[r2SCAN+rVV10] ZrCl4 on F- and NH-terminated β-Si3N4(0001) (6.0 and 6.0 per nm², respectively), coverage 0.67 × 10¹⁴ cm⁻², molecular state: shortest bond from adsorbate Zr to surface F = 2.42 Å, largest change in Zr-Cl bond length on adsorption = 0.050 Å